r2SCAN+rVV10 gives Rb2OsF6 in P-3m1 a net magnetization of 0.00 Bohr magnetons per atom. r2SCAN+rVV10 predicts that CsInI3 in Pnma has a net magnetization of 0.00 Bohr magnetons per atom. r2SCAN+rVV10 predicts that TlAlS2 in I4/mcm has a net magnetization of 0.00 Bohr magnetons per atom. r2SCAN+rVV10 predicts that Tl6MgO4 in R3 has a net magnetization of 0.00 Bohr magnetons per atom. r²SCAN gives K2TcO3 in C2/m a net magnetization of 0.00 Bohr magnetons per atom. r²SCAN predicts that MnPO4·6H2O in P1 (remark: the magnetic order is undecided) has a net magnetization of 0.17 Bohr magnetons per atom. r²SCAN gives Mn4Rh3Te4 in P-43m a net magnetization of 1.55 Bohr magnetons per atom. PBEsol gives RbLuF4 in R-3m a net magnetization of 0.00 Bohr magnetons per atom.